Calculated properties

Compound; Symmetry; System; Functional; Remark; Electron affinity [eV]
monoclinic BaPdO3(100) surface; C2/m, No. 12; 4.9 Å film; r2SCAN+rVV10; -; 2.23
ScOBr; -; Lu substituting for Sc in a sheet, 1 in 8; HSEsol; doubtful; 3.28